DFT results

WSi2 [P2/m] by DFT (r2SCAN) → shear modulus 194 GPa, Young's modulus 456 GPa; vs experiment: WSi2 (I4/mmm): shear modulus = 204 GPa, Young's modulus = 468 GPa
LaGaN₂ [P3₁21, No. 152] by DFT (r2SCAN) → shear modulus 66 GPa, Young's modulus 173 GPa
Ca2TeSe [R-3m] by r²SCAN+rVV10 → shear modulus 32 GPa, Young's modulus 78 GPa
RbBaYWO₆ [P4/nmm, No. 129] by DFT (r2SCAN) → shear modulus 83 GPa, Young's modulus 208 GPa
Cs2NaFeF6 [Fm-3m] by DFT (r2SCAN) → shear modulus 22 GPa, Young's modulus 55 GPa
ScAl₁₈N₁₇ [P3m1, No. 156] by DFT (r2SCAN) → shear modulus 110 GPa, Young's modulus 275 GPa
Li2CaN [P3m1] by DFT (r2SCAN) → shear modulus 14 GPa, Young's modulus 37 GPa
TiO₂-II [Pbcn, No. 60] by r²SCAN+rVV10 → shear modulus 96 GPa, Young's modulus 253 GPa; vs experiment: TiO2 (P42/mnm): Young's modulus = 273 GPa (density 4200 kg/m3, read from graph); TiO2 (tetragonal): shear modulus = 113 GPa (polycrystal, 293 K)